Computed values

compound & symmetry & case & theory & remark & total spin magnetic moment of the cell [μB] & largest local magnetic moment (spin contribution) [μB] \\
\hline
CdZn₃S₃Se & No. 8 & substitutional phosphorus on the sulfur site (P_{S}) (site 2 of 6), 8.33% P substitution & DFT (PBEsol) & doubtful & 0.113 & 0.027 \\